HSE06 gives Li5RuO4 [C2/m] a calculated energy gap of 2.7 eV. HSEsol+SOC predicts that a (100)-cut slab of TaWMo (~13 Å thick, outermost Mo replaced by Co) has a calculated energy gap of 0.0 eV. PBEsol gives Ba2As [I4/mmm] a calculated energy gap of 0.0 eV. HISS gives Nb2N3 [Pnma] a calculated energy gap of 0.0 eV. HISS gives a (010) slab of Hf2TaMoSi2 [Pmc21] (16.5 Å slab) a calculated energy gap of 0.0 eV. HSE06 gives a (100) slab of NaMg2InSe4 [I-42m] (9.4 Å slab) a calculated energy gap of 2.2 eV. TM gives an atomically thin sheet of Pb2CdO2Cl2 [C2/m] (2L) a calculated energy gap of 2.7 eV. HSE06 gives BaPdSb2 [Cmcm] a calculated energy gap of 0.0 eV. LDA gives the (101) surface of CdO [I4/m] (10.4 Å film) a calculated energy gap of 0.7 eV. When bulk CdO (Fm-3m) is measured, the optical gap is 2.5 eV. HSE06 gives a (100) slab of Pb5Se2Te3 [Immm] (6.7 Å slab) (remark: doubtful: the cells may differ in a second way, such as a distortion that only some of them made, so their differences needn't come from the stated change) a calculated energy gap of 0.8 eV. HSE06 predicts that the (001) surface of Rb2SrSnTe4 [I-42m] (19.9 Å film) has a calculated energy gap of 1.8 eV. rev-vdW-DF2 gives a (110) slab of Pd3Zn2O8 [C2/m] (10.0 Å slab) (remark: doubtful: the gap is so narrow that the bands may be crossed or inverted) a calculated energy gap of 0.1 eV. HSE06 predicts that Sr2NiGe [R3m] has a calculated energy gap of 0.0 eV. HSE06 gives a (11-20) slab of TiNbMo [P3m1] (4.5 Å slab) a calculated energy gap of 0.0 eV. HSEsol+SOC predicts that Sc3GaO [Cmcm] has a calculated energy gap of 0.0 eV. LDA predicts that a (001) slab of PtGeSb [P21/c] (5.8 Å slab) has a calculated energy gap of 0.0 eV. HISS+SOC predicts that a (11-20) slab of Pb3SnS3Se [R3m] (10.4 Å slab) (remark: doubtful: the cell's symmetry or starting geometry may have kept it from a lower structure) has a calculated energy gap of 1.1 eV. r²SCAN predicts that ScIn3Ga4O12 [C2/m] has a calculated energy gap of 2.6 eV. HSE06 gives the (11-20) surface of Cs3K2AuAs2 [R-3m] (8.9 Å film) a calculated energy gap of 0.5 eV. r²SCAN+SOC predicts that FeCuAl [P4/nmm] has a calculated energy gap of 0.0 eV. OFR2 gives Y2ScWHf3N8 [C2/m] a calculated energy gap of 0.0 eV. HSE03 gives InSbGeTe4 [R3m] a calculated energy gap of 0.4 eV. revTPSS gives W2AlGaSe8 [Cm] a calculated energy gap of 0.0 eV. r²SCAN+SOC predicts that Zr2Al [Cmcm] has a calculated energy gap of 0.0 eV. Experiment gives Zr2Al (phase not stated) a band gap of 0 eV (metallic, no gap). r²SCAN+D3(BJ) gives Cs2LiAgCl4 [P4mm] a calculated energy gap of 3.3 eV. HSE12 predicts that a (110) slab of Y5ScAl4 [P4/mmm] (5.0 Å slab) has a calculated energy gap of 0.0 eV. PBEsol gives the (11-20) surface of PdNi2InSb [P3m1] (4.2 Å film) a calculated energy gap of 0.0 eV. r²SCAN predicts that a (10-10) slab of Hf3PtCu2Zn3 [P-62m] (5.9 Å slab) has a calculated energy gap of 0.0 eV. HSE06 gives a (001) slab of AuAg [Pmma] (15.0 Å slab) a calculated energy gap of 0.0 eV. HSE06 predicts that CaMn2NP [Cmcm] has a calculated energy gap of 0.0 eV. r²SCAN+D3(BJ) predicts that Ru5Rh [R32] has a calculated energy gap of 0.0 eV. HSE06 gives a (110) slab of Cs2LuAgF6 [Fm-3m] (9.7 Å slab) a calculated energy gap of 4.3 eV.